Computed values

crystal; system; method; remark; result
a-SiO_x with x = 1.75 (simulation cell: Si40O70); reaction Si-O + HBr → Si-Br + H-O of one molecule with one Si-O bond, typical-bond average, N = 3; rev-vdW-DF2 on r2SCAN+rVV10 geometries; "barely checked against measurements; the glass is a bond-switching model; probably about 0.2 eV too low, to judge by coupled cluster on molecules; at some sites the attacked bond doesn't fully break; at some sites a higher saddle may lie on the way"; "saddle-point energy (isolated molecule + pristine glass taken as zero) 1.54 eV; activation energy relative to the molecule's lowest-energy state next to the bond 1.29 eV"
Si4O5N2 (amorphous); reaction Si-N + HCl → Si-Cl + H-N of one molecule with one Si-N bond, typical-bond average, N = 3; rev-vdW-DF2 on r2SCAN+rVV10 geometries; "barely checked against measurements; a learned potential made the glass; probably about 0.2 eV too low, to judge by coupled cluster on molecules; many such bonds gave no path; at some sites the attacked bond doesn't fully break; at some sites a higher saddle may lie on the way"; "saddle-point energy (isolated molecule + pristine glass taken as zero) 1.32 eV; activation energy relative to the molecule's lowest-energy state next to the bond 1.25 eV"
porous organosilicate glass (SiCOH) with a CH3:Si ratio of 2:3 (Si27C18O45H54 model); reaction Si-O + CH3OH → Si-OCH3 + H-O of one molecule with one Si-O bond, attack at the Si of one SiO3C1 unit, 1.62 Å bond taken as typical, leaving O shared by 2 Si with a bridging angle of 139°; PBE0-D3(BJ) on r2SCAN+rVV10 geometries; "barely checked against measurements; the glass is a bond-switching model; probably about 0.2 eV too low, to judge by coupled cluster on molecules"; "saddle-point energy (isolated molecule + pristine glass taken as zero) 1.56 eV; activation energy relative to the molecule's lowest-energy state next to the bond 1.97 eV"
HfSiO4 (amorphous); reaction Hf-O + H2S → Hf-SH + H-O of one molecule with one Hf-O bond, for one representative 2.02 Å Hf–O bond, attacked Hf coordinated by 6 O, leaving O by 3 Hf, at 113° and 147° to the breaking bond; rev-vdW-DF2 on r2SCAN+rVV10 geometries; "barely checked against measurements; a learned potential made the glass; other bonds change too; probably about 0.2 eV too low, to judge by coupled cluster on molecules; the search is unsure in glasses with a metal; the attacked bond doesn't fully break; includes a lasting rearrangement of the glass"; saddle-point energy (isolated molecule + pristine glass taken as zero) 1.52 eV